LDA run on YSeI [Pmmn], -2% biaxial strain in the (001) plane finished: lowest optical-branch frequency at the BZ center (negative for an imaginary mode) = 36.99 cm-1
PBEsol run on tetragonal scheelite bismuth vanadate, +3% (110) biaxial strain, out-of-plane dimension fixed finished: lowest optical-branch frequency at the BZ center (negative for an imaginary mode) = 21.25 cm-1, average electronic part of the relative permittivity = 6.769, long-wavelength index of refraction (isotropic average) = 2.602 [measured: unstrained BiVO4 (phase not stated): refractive index = 2.45 (single crystal, at 670 nm, mean refractive index)]
optB88-vdW run on NbIrGe [P-6m2] finished: lowest optical-branch frequency at the BZ center (negative for an imaginary mode) = 99.37 cm-1
r2SCAN run on InGaAl2N4 [R-3m], pressurized to 10 GPa finished: lowest optical-branch frequency at the BZ center (negative for an imaginary mode) = 119.5 cm-1, κl,avg (300 K) = 16.92 W m-1 K-1, κph(300 K) perpendicular to the c axis = 18.95 W m-1 K-1, c-axis κ_lat at room temperature = 12.87 W m-1 K-1, average lattice thermal conductivity of the isotopically pure crystal at room temperature = 17.01 W m-1 K-1
HISS run on MgVO3 [Cmcm], -0.8% biaxial strain parallel to (100) finished: lowest optical-branch frequency at the BZ center (negative for an imaginary mode) = 96.71 cm-1
r2SCAN run on MgPd3Co2 [P-3m1] finished: lowest optical-branch frequency at the BZ center (negative for an imaginary mode) = 74.25 cm-1
r2SCAN+D4 run on BeCu2SiS4 [I-42m], +3% biaxial strain parallel to (100) finished: lowest optical-branch frequency at the BZ center (negative for an imaginary mode) = 105.0 cm-1, average electronic part of the relative permittivity = 6.604, long-wavelength index of refraction (isotropic average) = 2.570
r2SCAN run on MgZn4SeTe4 [Imm2], under uniaxial strain of +2.4% in the [001] direction finished: lowest optical-branch frequency at the BZ center (negative for an imaginary mode) = 38.58 cm-1, average electronic part of the relative permittivity = 6.961, long-wavelength index of refraction (isotropic average) = 2.638
PBEsol run on TaNb2N3 [P4/mmm] finished: lowest optical-branch frequency at the BZ center (negative for an imaginary mode) = 143.8 cm-1
SevenNet-0 (machine-learned potential) run on K3F2Br [Immm] finished: lowest optical-branch frequency at the BZ center (negative for an imaginary mode) = 49.98 cm-1
r2SCAN run on V2SiO5 [I4_1/amd], under uniaxial strain of -1.5% in the [001] direction finished: lowest optical-branch frequency at the BZ center (negative for an imaginary mode) = 79.80 cm-1
r2SCAN run on Zr3NiO [Cmcm], +1.5% biaxial strain in the (010) plane finished: lowest optical-branch frequency at the BZ center (negative for an imaginary mode) = 90.01 cm-1
r2SCAN run on In4AlAs5 [I-4m2] finished: lowest optical-branch frequency at the BZ center (negative for an imaginary mode) = 46.27 cm-1
PBEsol run on In2Ga3BP6 [Pmm2] finished: lowest optical-branch frequency at the BZ center (negative for an imaginary mode) = 48.44 cm-1
PBEsol run on ZnB2SiO6 [R-3] finished: lowest optical-branch frequency at the BZ center (negative for an imaginary mode) = 178.1 cm-1, average electronic part of the relative permittivity = 3.547, long-wavelength index of refraction (isotropic average) = 1.883, birefringence Δn (ne − no) = -0.100
PBEsol run on In5NP2As2 [R3m], -2.4% (0001) biaxial strain, out-of-plane dimension fixed finished: lowest optical-branch frequency at the BZ center (negative for an imaginary mode) = 27.32 cm-1